Ba$_2$PtSb$_2$ (space group C2/m, no. 12)
functional: r2SCAN+rVV10
avg. Bader vol. (Ba): 28.9 Å3
avg. Bader vol. (Pt): 30.6 Å3
avg. Bader vol. (Sb): 39.0 Å3

Ti3Nb3B4 (space group Amm2)
functional: r2SCAN
Fermi-level DOS projected onto Ti 3d orbitals (per eV per Ti atom): 1.34
Fermi-level DOS projected onto Nb 4d orbitals (per eV per Nb atom): 0.82
Fermi-level DOS projected onto B 2p orbitals (per eV per B atom): 0.16

PdTcI$_6$ (space group C2/m, no. 12)
functional: r2SCAN+rVV10
Tc-site μ$_{spin}$ magnitude (incl. SOC): 2.17 μB

La5MgTe8 (space group I-4)
functional: r2SCAN+rVV10
Fermi-level density of states: 0.49 per eV per atom

Rb$_7$NbAs$_4$ (space group Pmn2$_1$, no. 31)
functional: r2SCAN+rVV10
effective mass of electrons: 4.30 m_0

RbPbBr$_2$Cl (space group I4/mcm, no. 140)
functional: r2SCAN+rVV10
energy above the hull (EAH): 54 meV/atom
E$_{coh}$ per atom: 3.17 eV per atom
mass density: 4.37 g/cc
heat of formation with spin-orbit effects included: -1.466 eV per atom

BaEuF$_5$ (space group C2/c, no. 15)
functional: r2SCAN
minimum Eu–F interatomic distance: 2.29 angstrom
minimum Ba–F interatomic distance: 2.69 angstrom

Mg$_2$Ir$_5$AlB$_2$ (space group P4/mbm, no. 127)
functional: r2SCAN
R at λ = 450 nm: 43 %
R at λ = 550 nm: 42 %
R at λ = 633 nm: 44 %
R at λ = 650 nm: 44 %